Simulation summary

## tetragonal Cu19Pd in P4/mmm, lithium incorporated on the copper sublattice (site 3 of 8), doped with 5.26% lithium
PBEsol results
electronic density of states near the Fermi level (within about 0.4 eV): 0.316 states/eV per atom

## Co7NiB8 in Pm
HSE06 results
electronic density of states near the Fermi level (within about 0.4 eV): 0.169 states/eV per atom

## trigonal Zn2Pd2SrBa in P-3m1, gold incorporated on the zinc sublattice, site fraction 1/8
HSEsol results
remark: doubtful
electronic density of states near the Fermi level (within about 0.4 eV): 0.324 states/eV per atom

## AlB2-type YB2 in P6/mmm, fluorine incorporated on the boron sublattice, site fraction 1/36
r²SCAN results
electronic density of states near the Fermi level (within about 0.4 eV): 0.301 states/eV per atom

## (10-10)-oriented hexagonal NiMg2Si surface in P6_3/mmc, film 10.6 angstroms in thickness
r²SCAN results
electronic density of states near the Fermi level (within about 0.4 eV): 0.333 states/eV per atom

## orthorhombic Ru2ScAs2 in Fmmm
rev-vdW-DF2 results
electronic density of states near the Fermi level (within about 0.4 eV): 0.461 states/eV per atom

## tetragonal AlPd5Nb in P4/mmm, zinc incorporated on the palladium sublattice (11-fold site), site fraction 1/20
optB88-vdW results
electronic density of states near the Fermi level (within about 0.4 eV): 0.731 states/eV per atom

## monoclinic NbTiZrN3 in C2/c
vdW-DF2 results
electronic density of states near the Fermi level (within about 0.4 eV): 0.440 states/eV per atom